At the DFT-PBE level, PdAu (R-3m) (+1% biaxial strain in the (0001) plane, other dimensions held) (remark: doubtful) shows a density of electronic states g(E) within roughly 0.2 eV on either side of the Fermi level of 0.650 states/eV per atom.
According to DFT-PBEsol, Sr2CdFeO4 (I4/mmm) ((100) plane strained biaxially by -0.8%) has a density of electronic states g(E) within roughly 0.2 eV on either side of the Fermi level of 0.476 states/eV per atom, a spin polarisation near the Fermi level of -62.50 %, a largest local magnetic moment (spin contribution) of 2.534 μB, an E_strained − E_unstrained of 1.364 meV/atom and an average in-plane stress (tensile positive) of -1.619 GPa.
According to LAK, Ir3Ga (P63/mmc) has a density of electronic states g(E) within roughly 0.2 eV on either side of the Fermi level of 0.781 states/eV per atom.
At the DFT-PBEsol level, CoPd (R-3m) (ε_[0001] = -1%, uniaxial) shows a density of electronic states g(E) within roughly 0.2 eV on either side of the Fermi level of 1.096 states/eV per atom, an avg. Fermi velocity vF of 3.537 10⁵ m/s, a spin polarisation near the Fermi level of -74.69 %, a largest local magnetic moment (spin contribution) of 1.877 μB, an E_strained − E_unstrained of 1.420 meV/atom and a uniaxial stress σ (positive in tension) of -3.403 GPa. When unstrained CoPd (phase not stated) is measured, the ordered moment is 2 μB (for Co, neutron diffraction).